## AlInPd₂Pt₂Ti₂ (P4̄m2)
r2SCAN meta-GGA results
volume: 15.7 Å³ per atom

## W₃V₂C₂N₃ (P6̄m2)
DFT (PBEsol) results
volume: 9.6 Å³ per atom

## Cu₂MgBa (R3̄m)
MACE-MPA-0 (machine-learned potential) results
remark: without LO-TO splitting
top zone-centre optical mode: 264 cm-1

## VZrI₆ (P3̄1m), at 2 GPa
HSE06+D3(BJ) results
remark: not the ground state
net magnetization: 0.38 μ_B/atom

## ZnCdMg₂O₄ (Cm), +0.5% biaxial strain in the (001) plane
DFT (PBEsol) results
elastic strain energy: 0.296 meV per atom
half-trace of the in-plane stress tensor (compression negative): 0.736 GPa

## Al₂NP (Pmn2₁), -1.5% biaxial strain in the (001) plane
GW (G0W0 from r2SCAN) results
computed smallest direct gap: 1.531 eV

## Al₂Ga₂In₃Sb₇ (R3m)
DFT (PBEsol) results
compression modulus: 47 GPa

## SrZnPtO4 (P2/m)
r2SCAN meta-GGA results
volume: 13.8 Å³ per atom